First-principles data

With r2SCAN, we obtain for Cd$_2$Mg$_3$S$_2$Te$_3$ (#160) (+2% biaxial strain in the (0001) plane) a wavenumber of the lowest-lying optical phonon at the Brillouin zone centre (negative if imaginary) of 25.48 cm-1.
Calculations on HfIrCu (#63) (+1.6% biaxial strain in the (010) plane, other dimensions held) with PET-OMat-S (machine-learned potential) yield a wavenumber of the lowest-lying optical phonon at the Brillouin zone centre (negative if imaginary) of 77.90 cm-1.
Calculations on W$_2$VSi$_6$ (#21) with PET-OMat-S (machine-learned potential) yield a wavenumber of the lowest-lying optical phonon at the Brillouin zone centre (negative if imaginary) of 143.8 cm-1.
Calculations on Rb2KInBr4 (P2/m) (+1% uniaxial strain along [001]) with PBEsol yield a wavenumber of the lowest-lying optical phonon at the Brillouin zone centre (negative if imaginary) of 28.68 cm-1, an average high-frequency dielectric constant of 3.191 and a directionally averaged long-wavelength refractive index of 1.786.